First-principles data

Q: What does r²SCAN give for an In vacancy near the interface of amorphous HfO2 on amorphous In3GaZn2O8 (3.2 Å into the amorphous In3GaZn2O8 from interface 1) (remark: one site in one model; the glass itself may hold the carrier; includes a wider rearrangement of the stack; the same calculation in HSE06 missed its lab check)?
A: The ε(+1/0) − E_VBM, a-In3GaZn2O8 is 0.21 eV and the ε(0/-1) − E_VBM, a-In3GaZn2O8 is 0.21 eV.

Task: estimate the HISS result for interstitial hydrogen near the interface between amorphous Al2O3 and the underlying amorphous In3GaZn2O8 (5.3 Å from interface 1 in a-In3GaZn2O8, bonded to 1 O for q = +1 and to 1 In + 1 Zn for q = -1) (remark: one site in one model; one charge is only metastable; the same calculation in HSE06 missed its lab check).
Answer: ε(+1/-1) − E_VBM, a-In3GaZn2O8 4.10 eV